Formula & Case & Functional & Remark & FK-model line energy of a shear stacking boundary [eV/nm] & Tensile DW energy (FK model) [eV/nm] & Tensile DW width (FK model) [nm] \\
\hline
MoSSe bilayer sliding from AbA BcB to AbA CaC stacking, lower layer Se-Mo-S and upper layer S-Mo-Se from the bottom & -2% equibiaxial strain, bottom-up stacking notation, uppercase anions & optB86b-vdW & not checked against measurements; sensitive to the choice of valence shells & 0.988 & 1.576 & 6.53 \\
pair of identically oriented GaS monolayers undergoing interlayer slip from AbbA BccB to AbbA CaaC stacking & +4% equibiaxial strain, bottom-up stacking notation, uppercase anions & r2SCAN+rVV10 & not checked against measurements & 0.728 & 1.142 & 6.06 \\
bilayer of WSiGeN4 (N-Si-N-W-N-Ge-N from the bottom) on WSiGeN4 (N-Ge-N-W-N-Si-N from the bottom) sliding from AbBcBbA BcCaCcB to AbBcBbA CaAbAaC stacking & atomic planes listed from the bottom, A/B/C for anions and a/b/c for cations & r2SCAN+rVV10 & not checked against measurements & 1.719 & 2.892 & 11.30 \\